First-principles data

Task: estimate the r²SCAN result for Pt6Cr2B(111) surface (Fm-3m) (18.4 Å thick film).
Answer: net magnetic moment μ 0.8 μB/atom

Q: What does GGA-PBEsol give for CuGd2O4 (I4/mmm)?
A: The net magnetic moment μ is 2.0 μB/atom.

Q: What does r²SCAN give for a (100) film of ZrMnPt2 (about 8 Å thick, with Ti for the outermost Mn)?
A: The net magnetic moment μ is 0.5 μB/atom.

Task: estimate the HSE result for In2CrS4 (Imma).
Answer: net magnetic moment μ 0.5 μB/atom

Task: estimate the GGA-PBEsol result for a (0001)-oriented slab of Co3Nb (approximately 14 Å thick).
Answer: net magnetic moment μ 0.3 μB/atom

Q: What does GGA-PBEsol give for TiMn2Se4(010) surface (Cm) (3.5 Å thick film)?
A: The net magnetic moment μ is 1.4 μB/atom.

Task: estimate the r²SCAN result for CoFeSi(10-10) surface (P-62m) (15.2 Å thick film).
Answer: net magnetic moment μ 1.1 μB/atom

Q: What does MGGAC give for V2Ga2O7 (C2/m)?
A: The net magnetic moment μ is 0.2 μB/atom.

Task: estimate the r2SCAN+rVV10 result for Ni5O8(100) surface (C2/m) (4.5 Å thick film) (remark: not the ground state).
Answer: net magnetic moment μ 0.3 μB/atom

Q: What does GGA-PBEsol give for CoAu5Sn2 (Pm)?
A: The net magnetic moment μ is 0.1 μB/atom.

Task: estimate the optPBE-vdW result for a (001) film of CaRuO3 (about 8 Å thick, with S for the outermost O).
Answer: net magnetic moment μ 0.1 μB/atom

Task: estimate the HISS result for the (100) surface of EuFeO3 (Pnma) (8.0 Å film) (remark: not the ground state; doubtful: the result may owe much to the strain of another method's geometry).
Answer: net magnetic moment μ 1.9 μB/atom

Task: estimate the BEEF-vdW result for Cu2AgRu(11-20) surface (P3m1) (8.0 Å thick film).
Answer: net magnetic moment μ 0.1 μB/atom

Q: What does HSE give for Al2CoTeO8(100) surface (Cmmm) (9.2 Å thick film)?
A: The net magnetic moment μ is 0.1 μB/atom.

Q: What does r²SCAN give for Ga4NiCo2Ir(11-20) surface (R-3m) (8.2 Å thick film)?
A: The net magnetic moment μ is 0.3 μB/atom.

Task: estimate the GGA-PBEsol result for Ni2Fe3Mn (P4mm).
Answer: net magnetic moment μ 2.1 μB/atom